First-principles data

amorphous InGaZnO4 quenched at 270 K/ps, O atom (neighbours Ga at 1.86 Å (which has 4 O), In at 2.10 Å (5 O), In at 2.15 Å (5 O)), defect-free, quenched sample 1 by r2SCAN ΔSCF (remark: not checked against measurements; a learned potential made the glass) -> core-electron binding energy shift ΔCEBE of O 1s from the O mean in the defect-free film -0.25 eV